DFT results

BaHfV$_2$O$_8$ (P$\bar{3}$m1) (-1% biaxial strain in the (10-10) plane) was studied in PET-MAD-S 1.6 (machine-learned potential), where its strain energy equals 1.085 meV atom⁻¹ and its half-trace of the in-plane stress tensor (compression negative) equals -1.057 GPa.

Within PBEsol, TiIrCoIn (F$\bar{4}$3m) is found to have a bulk modulus B of 200 GPa.

VSnPtSe$_6$ (Cm) was studied in r2SCAN+D3(BJ) (remark: without LO-TO splitting), where its highest optical phonon frequency at Γ equals 245 cm⁻¹.

Within PBEsol, WNi$_3$ (P6$_3$/mmc) is found to have a mean atomic volume of 12 Å^3/atom.